We ran r²SCAN with HSE06 band edges on a Zn-on-Sn antisite (Zn(Sn)) in chalcopyrite ZnSnP2 (space group I-42d) (in the growth environment that most promotes this defect) (remark: further charges may be stable) and found that its formation energy with Fermi level in mid gap is 0.52 eV.
We ran r²SCAN with HSE06 band edges on an Ag self-interstitial (Ag(i)) in Ag2Ti4O9 (space group C2/m) (in equilibrium with the host's decomposition products) and found that its formation energy with Fermi level in mid gap is 0.61 eV.